DFT results

Ta5VRu6 [Immm] by DFT-r2SCAN → modulus of rigidity (G) 98.1 GPa, Young modulus 261 GPa, Poisson ratio (ν) 0.33, ρ 14 g/cm^3, B 254 GPa, universal elastic anisotropy index 0.33
Hg2InF8 [C2/m] by DFT-HSE06 → magnitude of the largest F magnetic moment within atomic spheres 0.25 Bohr magnetons, magnitude of the largest Hg magnetic moment within atomic spheres 0.17 Bohr magnetons
VMo7 [P4/mmm] by DFT-r2SCAN → absorption cross section per particle volume (C_abs/V) for a small sphere immersed in water, 400 to 700 nm 9.4 μm²/μm³, absorption cross section per particle volume (C_abs/V) for a small sphere immersed in water, 700 to 1350 nm 3.9 μm²/μm³
Ba4IrBr4 [C2/m] by r2SCAN+rVV10 → absorption cross section per particle volume (C_abs/V) for a small sphere immersed in water, 400 to 700 nm 7.6 μm²/μm³, absorption cross section per particle volume (C_abs/V) for a small sphere immersed in water, 700 to 1350 nm 4.4 μm²/μm³
Y7Fe4C9 [C2/m] by DFT-r2SCAN → ħω_p 1.47 eV, rms Fermi velocity ⟨v_F²⟩^(1/2) 2.92 ×10⁵ m/s, ρ0 × λ 69.8 ×10⁻¹⁶ Ω m², minimum plasma frequency 0.77 eV, plasma frequency along the direction where it is highest 2.13 eV, resistivity–mean free path product along the best axis 35.4 ×10⁻¹⁶ Ω m²
Sr3ScHf2As6 [C2/m] by r2SCAN+rVV10 → electronic density of states N(EF) with SO coupling 0.23 per eV per atom
Ni8AlAs2 [Immm] by DFT-r2SCAN → absorption cross section per particle volume (C_abs/V) for a small sphere immersed in water, 400 to 700 nm 21 μm²/μm³, absorption cross section per particle volume (C_abs/V) for a small sphere immersed in water, 700 to 1350 nm 4.3 μm²/μm³
Ra2ScOsO6 [Fm-3m] by DFT-r2SCAN → formation enthalpy -2.69 eV per atom
EuBi2O4I [P4/mmm] by DFT-r2SCAN → C11 159 GPa, C12 77.2 GPa, C13 32.6 GPa, C33 80.5 GPa, C44 26.4 GPa, C66 73.7 GPa
Y3Pd4Sn [Pm], recoil-free γ-ray resonance absorption by tin-119 by DFT-r2SCAN → Sn isomer shift relative to CaSnO3 or SnO2 1.58 mm/s, Sn quadrupole splitting 0.20 mm/s, electric field gradient Vzz at Sn -2.22 ×10²¹ V/m², EFG asymmetry (Sn) 0.83
Ni2PtSb6 [P-31m] by DFT-r2SCAN → unscreened Drude ħω_p 3.18 eV, smallest eigenvalue of the unscreened plasma frequency tensor 2.48 eV, first (lowest) plasmon energy 16.45 eV, percentage of solar radiation absorbed by an opaque slab 37 %, T_vis of a 10 nm film 9 %, spectral width of the indefinite-permittivity range 0.00 eV
UO2At [Cmcm] by r2SCAN+rVV10 shifted to the HSE06 gap → real part of the refractive index for E ∥ a at 589 nm 2.40, refractive index n along [010] at λ = 589 nm 3.30, refractive index for 589 nm light polarised parallel to the c-axis 3.63
KTl2OsCl8 [P2/m] by r2SCAN+rVV10 → centroid of the occupied Os 5d PDOS (E_VBM = 0) -4.15 eV, Cl 3p orbital occupancy per atom 5.4, centroid of the occupied Cl 3p PDOS (E_VBM = 0) -2.87 eV
PuBr2Cl4 [C2/m] by r2SCAN+rVV10 → Pu 6d orbital occupancy per atom 2.1, Pu 5f orbital occupancy per atom 5.0, centroid of the occupied Pu 5f PDOS (E_VBM = 0) -2.05 eV, Br 4p orbital occupancy per atom 5.0, centroid of the occupied Br 4p PDOS (E_VBM = 0) -2.07 eV, Cl 3p orbital occupancy per atom 5.2
MgV2O2F8 [C2/m] by r2SCAN+rVV10 → C46 3.6 GPa
RbCeCr2O8 [C2/m] by r2SCAN+U → m(Ce) 0.88 Bohr magnetons, m(Cr) 0.04 Bohr magnetons
PtCu2Au5 [Pbam] by DFT-r2SCAN → ε2^inter(0.5 eV) 79, ε2^inter(0.75 eV) 44, ε2^inter(1 eV) 37, ε2^inter(1.25 eV) 20, ε2^inter(1.5 eV) 17, ε2^inter(2 eV) 13
Y2Rh [Pnma] by DFT-r2SCAN → unscreened Drude ħω_p 2.62 eV, smallest eigenvalue of the unscreened plasma frequency tensor 1.95 eV, first (lowest) plasmon energy 12.13 eV, percentage of solar radiation absorbed by an opaque slab 47 %, T_vis of a 10 nm film 26 %, spectral width of the indefinite-permittivity range 0.00 eV
LiSO3F [C2/m] by r2SCAN+rVV10 → formation enthalpy -1.96 eV per atom
Mg2AlGe [P2_1/m] by DFT-r2SCAN → ρλ figure of merit along the worst transport axis 34.8 ×10⁻¹⁶ Ω m²
Nb4SnB2As [P-6m2] by DFT-r2SCAN (remark: metallic, and in good metals electrons carry most of the heat) → electronic thermal conductivity LσT at 300 K (Wiedemann–Franz) 27 W m⁻¹ K⁻¹, bulk/shear modulus ratio 1.61, vl 6.44 km s⁻¹, transverse speed of sound 3.76 km s⁻¹, average elastic wave velocity vm 4.17 km s⁻¹, Debye temperature (ΘD) 496 K, minimal lattice thermal conductivity (k_min) 1.2 W m⁻¹ K⁻¹
Ca2Pd3P4 [I4/mmm] by DFT-r2SCAN → distance between the nearest palladium and phosphorus atoms 2.39 Å, distance between the nearest calcium and phosphorus atoms 3.03 Å, distance between the nearest calcium and palladium atoms 3.15 Å
Sr6SnGe2 [Immm] by DFT-r2SCAN → magnetic polarization J 0.067 T, spin polarisation P(EF) -34 %
NiCu2Al3 [Cmmm] by DFT-r2SCAN → volume 12.5 Å³/atom